First-principles data

- ScCl2 (scandium(II) chloride) [#6], NSP calculation: r2SCAN meta-GGA volume 23.2 Å^3/atom
- Ir2S3 [Pbcn]: GW (G0W0 from r2SCAN) calculated Eg 1.52 eV
- LaAlSi [#109]: DFT (PBEsol) volume 22.2 Å^3/atom
- zincblende gallium(III) antimonide [#216]: r2SCAN+rVV10 with independent particles and G0W0's gap, at long wavelengths long-wavelength birefringence in the independent-particle approximation 0.000, independent-particle refractive index in the long-wavelength limit 3.68; vs experiment: refractive index 3.8 (at 2200 nm)